First-principles data

r²SCAN run on Ni2Si (I4/mmm), (310)-oriented surface, spin polarization neglected finished: work function = 4.85 eV [measured: Ni2Si (Pnma): work function 4.9 eV]
r²SCAN+rVV10 run on MgB (R-3m), (0001)-oriented surface finished: work function = 4.28 eV
r²SCAN run on BaAgInSn2 (I4mm), (110) surface finished: work function = 3.32 eV
r²SCAN run on Zr2Hf (P6/mmm), (30-31)-oriented surface finished: work function = 3.28 eV
GGA-PBEsol run on CsCl-type BeRh, (110)-oriented surface finished: work function = 5.03 eV
r²SCAN run on Au2Y5 (C2/c), (312)-oriented surface finished: work function = 3.15 eV
r²SCAN run on Li4MgHg3 (Immm), (103) surface finished: work function = 3.35 eV
r²SCAN run on Y4CN (C2/m), (31-1) surface finished: work function = 2.54 eV
r²SCAN run on Cd3Tb (P63/mmc), (21-30)-oriented surface finished: work function = 4.05 eV
r²SCAN+rVV10 run on Ba2KO (Cmme), (010)-oriented surface finished: work function = 2.12 eV
r²SCAN run on VHf5Si4 (P4/m), (111)-oriented surface finished: work function = 4.26 eV
r²SCAN run on In2CaP2 (P63/mmc), (10-10)-oriented surface finished: work function = 3.42 eV
GGA-PBEsol run on Sc4CSb2 (I4/mmm), (001)-oriented surface finished: work function = 3.07 eV
r²SCAN run on Cd2Au3K (Cmcm), (110)-oriented surface finished: work function = 3.67 eV
r²SCAN+rVV10 run on GaTi4C2 (Cmcm), (130)-oriented surface finished: work function = 4.13 eV
r²SCAN run on PrAu2In4 (Pnma), (301) surface finished: work function = 3.91 eV
r²SCAN run on Sr2Cu15Zn2 (R-3m), (10-11) surface finished: work function = 3.22 eV
r²SCAN+rVV10 run on LaCu2Sb2 (P4/nmm), (111) surface finished: work function = 3.83 eV
r²SCAN+rVV10 run on Ta3Si2 (P4/mbm), (211)-oriented surface finished: work function = 4.32 eV
r²SCAN run on Ga2Au3Ca2 (Cmcm), (111)-oriented surface finished: work function = 3.34 eV
r²SCAN run on Nb3Zr (Immm), (015)-oriented surface finished: work function = 3.74 eV
r²SCAN run on SnMgY (I4/mmm), (001)-oriented surface finished: work function = 3.16 eV
GGA-PBEsol run on MgCrB4 (Pbam), (110) surface finished: work function = 4.57 eV
r²SCAN+rVV10 run on Ac2CaGe2 (P4/mbm), (110)-oriented surface finished: work function = 2.71 eV
r²SCAN run on Zn8Mn (I4/mmm), (301)-oriented surface finished: work function = 4.40 eV
r²SCAN run on Cu3SiSe4 (I-42m), (001)-oriented surface finished: work function = 5.49 eV
r²SCAN run on CoTmSi2 (Cmcm), (100)-oriented surface, spin polarization neglected finished: work function = 4.25 eV
r²SCAN run on Al7La2 (P-3m1), (11-21)-oriented surface finished: work function = 3.78 eV
r²SCAN run on GaCu2Y3 (P-3m1), (01-13)-oriented surface finished: work function = 3.30 eV
r²SCAN run on CuNb2Si2 (P4/mbm), (211)-oriented surface finished: work function = 4.49 eV
r²SCAN run on Ga4Mn (Im-3m), (110)-oriented surface finished: work function = 3.90 eV
r²SCAN+rVV10 run on CuZr2Ge4 (Cmcm), (111)-oriented surface finished: work function = 4.29 eV